Relaxed structures from a DFT study of interstitial C near the interface of SiO2 on 4H-SiC(1-100)

They can include metastable forms and reference structures, such as a clean host or a free molecule. Learned potentials proposed many of the starting structures, and made any amorphous part.

A periodic cell (C81H4O69Si112, charge -1, net moment 1 μB), relaxed in HSE06:
266
Lattice="12.3112 0 0 0 10.0772 0 -0.1149 0.7693 25.09" pbc="T T T"
C 4.595 7.192 0.132
Si 7.626 5.194 0.203
Si 4.517 5.288 0.183
C 7.717 7.1 0.196
H 3.014 10.028 0.184
Si 1.455 5.295 0.321
C 1.442 7.179 0.261
Si 10.719 5.147 0.385
C 10.722 7.033 0.374
Si 6.073 2.699 1.144
Si 3.006 2.791 1.13
C 6.062 4.582 1.059
Si 3.037 7.765 1.106
Si 6.146 7.767 1.052
Si 12.267 2.654 1.181
C 12.281 4.536 1.192
C 9.133 4.555 1.172
C 3.015 4.684 1.193
Si 9.175 7.768 1.163
Si 12.247 7.76 1.205
C 3.018 9.635 1.209
C 12.201 9.644 1.22
C 6.138 9.658 1.168
C 9.165 9.667 1.204
Si 9.161 2.712 1.253
Si 1.475 0.197 2.049
Si 4.569 0.206 2.026
C 1.507 2.091 2.042
C 4.527 2.107 2.015
Si 7.635 0.195 2.098
Si 10.692 0.193 2.117
C 7.606 2.092 2.081
C 10.719 2.088 2.098
Si 6.092 5.226 2.874
Si 9.162 5.227 2.931
Si 3.027 5.259 2.95
C 3.035 7.146 2.915
C 6.12 7.124 2.864
C 9.189 7.122 2.94
Si 12.265 5.207 2.958
C 12.263 7.106 2.964
Si 1.494 2.712 3.82
Si 4.55 2.716 3.799
Si 7.629 2.715 3.834
Si 10.721 2.712 3.847
C 1.495 4.602 3.85
C 4.567 4.606 3.81
C 7.624 4.603 3.813
C 10.71 4.599 3.832
Si 7.643 7.741 3.804
Si 10.722 7.738 3.839
Si 1.497 7.751 3.824
Si 4.583 7.756 3.782
C 1.479 9.64 3.831
C 4.574 9.646 3.812
C 7.645 9.63 3.856
C 10.714 9.627 3.871
Si 3.028 0.189 4.7
Si 6.102 0.192 4.71
Si 9.18 0.187 4.739
Si 12.261 0.189 4.727
C 3.024 2.085 4.705
C 6.091 2.086 4.696
C 9.178 2.085 4.725
C 12.263 2.087 4.718
Si 1.49 5.231 5.618
Si 4.571 5.233 5.582
Si 7.64 5.232 5.587
Si 10.72 5.231 5.601
C 1.496 7.125 5.612
C 4.579 7.129 5.576
C 7.652 7.124 5.59
C 10.727 7.121 5.616
Si 3.024 2.709 6.47
Si 6.105 2.709 6.458
Si 9.19 2.71 6.492
Si 12.259 2.711 6.485
C 3.036 4.6 6.497
C 6.102 4.597 6.467
C 9.187 4.6 6.486
C 12.252 4.601 6.502
Si 3.043 7.746 6.483
Si 6.117 7.749 6.47
Si 9.189 7.748 6.491
Si 12.263 7.746 6.501
C 3.029 9.635 6.483
C 6.113 9.637 6.484
C 9.195 9.636 6.51
C 12.264 9.634 6.503
C 4.57 2.081 7.326
C 1.479 2.083 7.359
C 7.645 2.083 7.353
C 10.733 2.092 7.397
Si 1.49 10.266 7.376
Si 4.571 10.263 7.354
Si 7.654 10.267 7.371
Si 10.735 10.27 7.397
Si 6.108 5.228 8.23
C 6.131 7.12 8.242
Si 3.04 5.226 8.28
Si 9.195 5.232 8.26
Si 12.248 5.229 8.28
C 3.049 7.12 8.272
C 9.197 7.125 8.269
C 12.26 7.122 8.289
Si 1.472 2.7 9.124
Si 4.578 2.707 9.075
Si 7.65 2.71 9.116
C 1.475 4.591 9.148
C 7.642 4.598 9.092
Si 4.61 7.734 9.141
Si 7.662 7.751 9.149
C 4.582 9.618 9.121
C 7.669 9.636 9.144
Si 10.739 2.715 9.183
C 4.595 4.597 9.165
C 10.715 4.608 9.209
Si 1.5 7.745 9.151
Si 10.718 7.751 9.183
C 1.488 9.632 9.157
C 10.746 9.64 9.179
C 3.038 2.048 9.906
C 6.097 2.071 9.949
C 9.183 2.081 10.013
Si 3.047 10.229 10.008
Si 6.117 10.266 9.988
Si 9.206 10.275 10.044
C -0.027 2.1 10.108
Si -0.032 10.272 10.09
Si 7.64 5.236 10.835
Si 1.471 5.237 10.913
C 1.508 7.128 10.928
C 4.659 7.115 10.927
C 7.672 7.135 10.933
Si 4.639 5.221 10.973
Si 10.709 5.258 11.014
C 10.702 7.153 10.991
Si 3.025 2.7 11.601
Si 6.06 2.677 11.697
C 3.024 4.588 11.732
Si 9.202 2.684 11.782
C 6.201 4.549 11.843
C 9.113 4.564 11.77
Si 3.102 7.697 11.767
Si -0.038 7.764 11.806
Si 6.17 7.807 11.832
C 3.066 9.569 11.791
C 6.131 9.68 11.753
C 9.216 9.698 11.835
Si -0.02 2.752 11.925
C -0.055 4.649 11.925
Si 9.165 7.822 11.872
C -0.021 9.628 11.892
C 4.508 2.094 12.569
C 7.596 2.122 12.62
Si 4.586 10.282 12.64
C 1.61 2.051 12.655
C 10.726 2.088 12.71
Si 1.571 10.219 12.708
Si 7.642 10.333 12.662
Si 10.758 10.292 12.798
O 8.693 4.941 13.122
O 3.273 6.925 13.217
O 12.23 7.103 13.303
Si 2.983 5.336 13.436
Si 7.153 4.445 13.502
O 6.384 7.516 13.46
O 8.964 7.572 13.501
Si 0.076 5.51 13.612
H 10.655 2.481 13.733
O 2.126 2.535 13.929
O 7.31 2.834 13.857
H 4.63 9.836 14.046
Si 3.768 2.783 14.105
O 1.559 5.248 14.177
O 1.759 9.724 14.241
O 7.606 9.733 14.178
O 4.004 4.407 14.297
Si 7.656 8.107 14.342
O 10.831 9.835 14.371
O 6.648 5.122 14.834
O 11.394 5.105 14.813
O 4.237 2.083 15.452
Si 1.798 8.997 15.693
O 2.814 7.727 15.761
O 7.673 7.839 15.932
Si 11.204 9.407 15.9
O 0.262 8.533 15.956
O 11.079 3.078 16.404
Si 11.375 4.668 16.373
Si 6.144 5.165 16.367
O 5.117 6.411 16.421
O 9.98 8.653 16.598
O 11.521 0.608 16.813
Si 4.042 7.533 16.829
O 2.324 10.069 16.799
Si 4.244 2.831 16.889
O 5.523 3.786 16.934
O 2.991 3.839 17.042
O 4.682 9.04 17.006
O 0.494 4.907 17.13
O 10.173 5.405 17.129
O 7.482 5.25 17.212
Si 8.535 8.336 17.261
Si 11.737 2.035 17.453
O 0.982 2.403 17.677
Si 3.675 10.131 17.724
Si 1.586 3.901 17.813
O 4.235 1.569 17.896
Si 8.826 5.501 18.024
O 7.84 9.606 18.022
O 3.372 7.132 18.239
O 8.715 7.109 18.334
O 11.081 2.212 18.906
O 8.877 4.343 19.165
O 3.397 9.587 19.214
O 1.907 4.287 19.341
Si 3.651 8.01 19.598
O 9.714 9.79 19.611
Si 8.114 10.158 19.569
O 7.968 1.752 19.806
O 5.207 7.766 19.917
O 12.018 8.283 20.194
Si 8.591 3.22 20.339
Si 11.342 2.214 20.508
O 2.393 7.618 20.546
O 7.171 9.314 20.594
Si 10.886 9.382 20.653
Si 1.288 4.382 20.832
O 0.557 5.824 20.949
O 11.656 0.701 20.986
O 0.228 3.176 20.985
Si 0.859 7.422 20.998
O 9.964 2.804 21.096
Si 6.197 8.095 21.27
O 6.882 6.592 21.37
O 7.805 4.118 21.464
O 2.471 4.159 21.947
O 10.008 8.82 21.857
O 4.79 8.345 22.118
Si 7.842 5.59 22.191
O 9.317 6.33 22.26
O 0.723 7.915 22.522
Si 9.496 7.811 22.977
O 6.848 8.488 23.086
O 2.847 9.212 23.363
Si 2.739 4.513 23.501
Si 4.429 8.947 23.554
Si 1.337 8.827 23.684
O 0.626 10.298 23.687
O 5.01 10.481 23.689
O 4.089 5.407 23.778
O 7.411 5.396 23.762
C 7.896 8.206 23.827
O 7.631 0.948 23.886
O 10.436 0.875 23.911
O 1.448 5.419 23.916
H 10.637 5.475 24.073
O 10.712 8.049 24.056
Si 11.911 1.047 24.594
Si 6.149 1.117 24.558
Si 9.036 1.228 24.635
O 2.832 3.266 24.579
O 5.917 2.723 24.766
O 12.168 2.66 24.796
O 9.073 2.848 24.848

A periodic cell (C81H4O69Si112, charge -2), relaxed in HSE06:
266
Lattice="12.3112 0 0 0 10.0772 0 -0.1149 0.7693 25.09" pbc="T T T"
C 4.588 7.193 0.146
Si 7.611 5.206 0.192
Si 4.512 5.291 0.19
C 7.694 7.085 0.188
H 2.999 10.021 0.187
Si 1.439 5.291 0.322
C 1.429 7.173 0.268
Si 10.697 5.144 0.377
C 10.715 7.025 0.369
Si 6.051 2.7 1.146
Si 2.992 2.79 1.134
C 6.044 4.57 1.06
Si 3.029 7.761 1.106
Si 6.158 7.771 1.05
Si 9.142 7.779 1.112
Si 12.249 2.649 1.178
Si 9.143 2.7 1.233
C 9.118 4.543 1.166
C 12.266 4.53 1.19
C 3.001 4.681 1.194
Si 12.228 7.752 1.207
C 3.001 9.631 1.213
C 12.183 9.637 1.222
C 6.117 9.666 1.165
C 9.143 9.67 1.199
Si 1.457 0.192 2.045
Si 4.555 0.204 2.021
C 1.49 2.087 2.042
C 4.506 2.102 2.023
Si 7.618 0.191 2.088
Si 10.667 0.189 2.107
C 7.588 2.089 2.076
C 10.702 2.083 2.096
Si 6.085 5.224 2.861
Si 9.152 5.227 2.915
Si 3.018 5.256 2.948
C 3.027 7.142 2.919
C 6.113 7.119 2.863
C 9.19 7.117 2.921
Si 12.253 5.202 2.953
C 12.258 7.101 2.968
Si 1.482 2.707 3.816
Si 4.537 2.713 3.797
Si 7.618 2.713 3.822
Si 10.708 2.708 3.84
C 4.558 4.602 3.81
C 7.615 4.601 3.809
C 10.7 4.593 3.83
Si 1.489 7.747 3.821
Si 7.643 7.736 3.78
Si 10.708 7.731 3.826
Si 4.58 7.752 3.774
C 1.468 9.636 3.832
C 4.563 9.642 3.813
C 1.484 4.597 3.85
C 7.634 9.624 3.852
C 10.703 9.621 3.869
Si 3.019 0.185 4.695
Si 6.095 0.187 4.701
Si 9.169 0.183 4.728
Si 12.248 0.184 4.72
C 3.011 2.081 4.707
C 6.08 2.082 4.695
C 9.166 2.081 4.723
C 12.251 2.082 4.718
Si 1.482 5.228 5.613
Si 4.565 5.23 5.575
Si 7.635 5.231 5.576
Si 10.713 5.228 5.593
C 1.491 7.122 5.614
C 4.574 7.126 5.576
C 7.649 7.122 5.583
C 10.721 7.118 5.613
Si 3.016 2.706 6.467
Si 6.098 2.706 6.451
Si 9.182 2.707 6.485
Si 12.251 2.708 6.479
C 3.03 4.597 6.498
C 6.096 4.594 6.465
C 9.18 4.596 6.484
C 12.245 4.598 6.502
Si 3.038 7.742 6.478
Si 6.115 7.746 6.46
Si 9.183 7.744 6.482
Si 12.256 7.743 6.495
C 3.022 9.632 6.483
C 6.107 9.634 6.483
C 9.188 9.633 6.508
C 12.257 9.631 6.502
C 4.563 2.079 7.326
Si 4.566 10.26 7.348
C 1.471 2.08 7.36
C 7.638 2.08 7.351
C 10.726 2.088 7.396
Si 1.483 10.262 7.371
Si 7.648 10.264 7.365
Si 10.728 10.266 7.392
Si 6.104 5.226 8.224
C 6.129 7.118 8.24
Si 3.035 5.223 8.276
Si 9.191 5.229 8.254
Si 12.243 5.226 8.275
C 3.045 7.118 8.272
C 9.194 7.122 8.268
C 12.256 7.119 8.288
Si 1.467 2.697 9.121
Si 4.574 2.705 9.071
Si 7.645 2.708 9.11
C 1.471 4.588 9.148
C 7.638 4.596 9.09
Si 1.497 7.742 9.148
Si 4.608 7.732 9.137
Si 7.659 7.748 9.145
C 4.578 9.616 9.12
C 7.665 9.634 9.142
Si 10.735 2.712 9.178
C 4.592 4.594 9.164
C 10.711 4.605 9.208
Si 10.714 7.748 9.179
C 1.484 9.629 9.157
C 10.743 9.638 9.178
C 3.033 2.046 9.906
C 6.093 2.069 9.947
C 9.179 2.078 10.012
Si 3.043 10.226 10.005
Si 6.114 10.263 9.984
Si 9.203 10.273 10.041
C -0.031 2.097 10.109
Si -0.035 10.269 10.088
Si 7.638 5.234 10.831
Si 1.469 5.234 10.91
C 1.507 7.126 10.928
C 4.658 7.114 10.927
C 7.67 7.133 10.934
Si 4.637 5.219 10.969
Si 10.707 5.255 11.009
C 10.7 7.15 10.991
Si 3.022 2.697 11.6
Si 6.058 2.676 11.693
C 3.022 4.587 11.731
Si 9.2 2.682 11.777
C 6.2 4.548 11.842
C 9.111 4.561 11.767
Si 3.101 7.696 11.765
Si -0.04 7.761 11.805
Si 6.17 7.806 11.833
C 3.065 9.568 11.79
C 6.13 9.679 11.751
C 9.215 9.697 11.834
Si -0.022 2.748 11.923
C 12.254 4.646 11.924
Si 9.163 7.82 11.871
C -0.02 9.625 11.894
C 4.507 2.093 12.567
C 7.594 2.121 12.617
Si 4.586 10.281 12.638
C 1.61 2.047 12.658
C 10.723 2.085 12.709
Si 1.573 10.215 12.714
Si 7.641 10.332 12.659
Si 10.758 10.289 12.798
O 8.693 4.94 13.119
O 3.27 6.927 13.219
O 12.228 7.099 13.303
Si 2.983 5.336 13.433
Si 7.154 4.445 13.499
O 6.387 7.52 13.463
O 8.964 7.573 13.502
Si 0.075 5.507 13.611
H 10.651 2.479 13.731
O 2.128 2.534 13.931
O 7.31 2.834 13.854
H 4.631 9.837 14.044
Si 3.771 2.784 14.104
O 1.56 5.247 14.174
O 1.775 9.717 14.247
O 7.607 9.738 14.176
O 4.006 4.409 14.291
Si 7.66 8.112 14.347
O 10.84 9.832 14.371
O 6.656 5.124 14.832
O 11.399 5.1 14.815
O 4.249 2.09 15.448
Si 1.815 8.998 15.707
O 2.828 7.725 15.792
O 7.683 7.853 15.938
Si 11.216 9.407 15.902
O 0.276 8.536 15.959
O 11.084 3.082 16.414
Si 11.383 4.671 16.379
Si 6.161 5.174 16.37
O 5.138 6.423 16.418
O 9.993 8.652 16.596
O 11.533 0.615 16.804
O 2.34 10.073 16.809
Si 4.255 2.84 16.887
O 5.535 3.796 16.931
Si 4.07 7.544 16.853
O 3.002 3.848 17.029
O 4.702 9.058 17
O 0.506 4.91 17.129
O 10.186 5.418 17.129
O 7.503 5.253 17.207
Si 8.548 8.348 17.273
Si 11.749 2.037 17.458
O 0.997 2.406 17.66
Si 3.695 10.138 17.735
Si 1.6 3.902 17.81
O 4.246 1.582 17.894
Si 8.841 5.508 18.032
O 7.867 9.62 18.032
O 3.442 7.145 18.276
O 8.728 7.115 18.334
O 11.109 2.208 18.913
O 8.901 4.347 19.162
O 3.43 9.601 19.224
O 1.929 4.277 19.337
Si 3.719 8.031 19.644
O 9.746 9.8 19.618
Si 8.143 10.168 19.592
O 7.998 1.768 19.804
O 5.269 7.816 19.967
O 12.055 8.301 20.183
Si 8.61 3.233 20.352
Si 11.361 2.211 20.519
O 2.427 7.634 20.551
O 7.213 9.34 20.619
Si 10.906 9.376 20.672
Si 1.307 4.388 20.829
O 0.589 5.835 20.924
O 11.675 0.703 21.001
O 0.248 3.181 20.98
Si 0.89 7.436 20.991
O 9.989 2.814 21.099
O 6.906 6.597 21.388
Si 6.258 8.127 21.39
O 7.827 4.13 21.465
O 2.482 4.163 21.949
O 10.04 8.789 21.86
O 4.772 8.34 22.14
Si 7.874 5.607 22.212
O 9.353 6.324 22.253
O 0.74 7.911 22.516
Si 9.491 7.815 23.017
O 6.849 8.527 23.066
O 2.836 9.211 23.388
Si 2.735 4.516 23.508
Si 4.423 8.951 23.572
Si 1.325 8.821 23.693
O 0.617 10.293 23.692
O 4.966 10.498 23.701
O 4.08 5.411 23.784
O 7.407 5.367 23.766
O 10.428 0.863 23.896
O 7.586 1.006 23.859
O 1.438 5.415 23.916
C 7.961 8.265 23.862
H 10.623 5.451 24.074
O 10.769 8.007 24.052
Si 11.89 1.038 24.592
Si 6.12 1.132 24.552
Si 9.007 1.179 24.609
O 2.819 3.266 24.582
O 5.87 2.735 24.77
O 12.157 2.651 24.797
O 9.072 2.812 24.844
